DFT results

1. InGaZnO4 in the amorphous phase, Ga atom (neighbours O at 1.83, 1.83, 1.97 and 2.23 Å; H at 1.70 Å; nearest metal In at 2.94 Å; 1.7 Å from the defect) at an O vacancy holding one H (charge +1; as H on metal; the missing O was bonded to 2 In and 1 Ga; nearest metals Ga at 1.9 Å, In at 2.1 Å, In at 2.7 Å, In at 3.5 Å and In at 3.6 Å): r²SCAN ΔSCF (remark: not checked against measurements; a learned potential made the glass; without the cell's charged background, about 0.2 eV higher per unit of positive charge) core-level Ga 2p binding-energy shift (relative to its element's mean in the defect-free film) 0.18 eV